DFT results

Formula  Symmetry  Case  Functional  Remark  Result  experiment
Al2O3  R3m  -  rigid-ion Morse (force field)  -  energy relative to the Pna21 structure 105.1 meV/atom  -
Al3As5In2  R3m, rhombohedral  -  GGA-PBEsol  -  lattice constant a 4.131 Å; lattice constant c 50.63 Å; density 4.563 g/cm³; mean distance to the nearest neighbour 2.489 Å; shortest distance from As to its first shell of neighbours 2.446 Å; longest distance from As to its first shell of neighbours 2.634 Å  -
CdMgS2  R3m, rhombohedral  +3% biaxial strain in the (10-10) plane  GGA-PBE  -  calculated smallest direct gap 1.695 eV  -
Al8P7As  Cm  -  GFN1-xTB (tight binding)  -  volume 22.8 Å³ per atom  -
AlIn3P4  P-43m, cubic  -1.2% biaxial strain in the (001) plane  GGA-PBE  -  volume 24.7 Å³ per atom  -
Mo2Rh  Fm-3m, cubic  -  GGA-PBE  -  density 9.136 g/cm³; mean distance to the nearest neighbour 2.591 Å; lattice constant a 5.985 Å; mean distance from the Rh site to its 8 nearest neighbours 2.591 Å  -
In2SSe  R3m, rhombohedral  -  PET-OMat-S+D3(BJ) (machine-learned potential)  -  formation energy -0.54 eV per atom  -
N6Sc5Y  C2/m, monoclinic  -  DFT-LDA  -  density of states within about 0.4 eV of the Fermi level 0.046 states/eV per atom  -
ReSTe  P-6m2, hexagonal  at 6 GPa  GGA-PBE  -  density of states within about 0.2 eV of the Fermi level 0.711 states/eV per atom; spin polarisation near the Fermi level 17.00 %; largest spin moment on one atom 0.456 μB  -
Co3FeGe2O8  C2/m, monoclinic  -  PBE+U  -  largest spin moment on one atom 3.740 μB  -
AlAs2Ga3N2  Cmm2, orthorhombic  -  DFT-LDA  doubtful: it includes the strain energy of another functional's geometry  formation energy -0.36 eV per atom  -
CsRbPt3S4  Cmcm  -  MACE-MPA-0+D3(BJ) (machine-learned potential)  -  volume 24.2 Å³ per atom  -
Cr4MgO8  F-43m, cubic  no spin  GGA-PBEsol  doubtful  density of states within about 0.4 eV of the Fermi level 0.561 states/eV per atom  -
zinc-blende aluminium phosphide  F-43m, cubic  -  GGA-PBE  without LO-TO splitting  highest zone-center phonon frequency 426 cm⁻¹  zone-centre TO phonon = 440 cm⁻¹ (zincblende)
HgSTeZn  R3m, rhombohedral  at 2 GPa  PBE+D3(BJ)  -  calculated band gap 0.00 eV  -
CrNi3Se4Tl2  P-4m2, tetragonal  +1% uniaxial strain along [001]  GGA-PBE  -  density of states within about 0.2 eV of the Fermi level 0.939 states/eV per atom; spin polarisation near the Fermi level 41.62 %; largest spin moment on one atom 2.785 μB  -
SrPbSn2O6  Pmm2  -  MACE-MPA-0 (machine-learned potential)  without LO-TO splitting  highest zone-center phonon frequency 694 cm⁻¹  -
beta-silver(I) telluride  -  +1.5% biaxial strain in the (001) plane  GGA-PBEsol  -  density of states within about 0.4 eV of the Fermi level 0.142 states/eV per atom; energy relative to the unstrained cell 2.502 meV/atom; mean in-plane stress, positive in tension 1.208 GPa  -
Ga2Pt2ScTa  Pmc2_1, orthorhombic  -  r²SCAN  -  density of states within about 0.4 eV of the Fermi level 0.591 states/eV per atom  -
MnPd3  Pm-3m, cubic  -  r2SCAN+rVV10  -  net magnetic moment 1.24 μB per atom  -
β-tin(II) selenide  Cmcm, orthorhombic  +1% biaxial strain in the (010) plane  rev-vdW-DF2  -  lattice constant a 4.304 Å; lattice constant b 11.75 Å; lattice constant c 4.321 Å; density 6.006 g/cm³; mean distance to the nearest neighbour 2.734 Å; shortest distance from Se to its first shell of neighbours 2.734 Å  unstrained SnSe (orthorhombic distorted rock salt, Pnma): density = 6.18 g/cm³ (300 K)
Cl6CoIr  -  nanosheet, +1.5% biaxial strain in its plane  GGA-PBE  -  energy relative to the unstrained cell 2.988 meV/atom; mean in-plane stress, positive in tension 0.899 N/m  -
As2Cr2H2O10Pb  C2/m, monoclinic  -  PET-OMat-S (machine-learned potential)  -  shear modulus (Hill average) 43.46 GPa; Young's modulus (Hill average) 111.0 GPa; Poisson's ratio (Hill average) 0.277; longitudinal speed of sound in a polycrystal 5.263 km/s; transverse speed of sound in a polycrystal 2.924 km/s; elastic Debye temperature 423.8 K  -
C4Si3Ta  Cm, monoclinic  -  r2SCAN+SOC  doubtful: it includes the strain energy of another functional's geometry  formation energy 0.44 eV per atom  -